DFT results

[r2SCAN+rVV10] MoF6 adsorbed on bare wurtzite ZnO(10-10), coverage 0.75 per nm², intact (remark: at best metastable, as a reacted form is lower in r2SCAN+rVV10; a bond of the surface opens): net Bader charge of the adsorbate = -0.63 e, vacuum energy level shift on adsorption = 0.67 eV
[rev-vdW-DF2] NiCl adsorbed on the Al/Ni-terminated (110) surface of NiAl precovered with Al at 12.8 nm⁻², 0.94 nm² surface supercell (remark: this method missed its lab check on clean surfaces): formation energy w.r.t. Ni(s) + HCl(g) + H₂(g) = -1.55 eV, change in E_ads with respect to the pristine surface (positive = less strongly bound) = -1.07 eV
[DD-PBE0 on HSE06 geometries] monoclinic ZrO₂ (#14), Sc_Zr–Nb_Zr, charge +1, spin 1/2, about C1 symmetry, nucleus: Zr with 7 O at 2.04 to 2.27 Å, 2.18 Å from the atom with the most spin (remark: a lower, rearranged state exists; the isotropic part lacks core polarization): axial hyperfine parameter b of ⁹¹Zr (defined by A∥ = a + 2b) = 0.44 MHz
[rev-vdW-DF2] bare (0001) surface of α-Al₂O₃, ordered monolayer of the carboxylic acid C12H24O2 (R-COOH → RCOO* + H*, R = undecyl, H* on a surface anion), areal density 2.56 nm⁻², 1-molecule supercell: average number of bonds to the surface = 2 per molecule, mean molecule–substrate oxygen–aluminum bond distance = 1.88 angstrom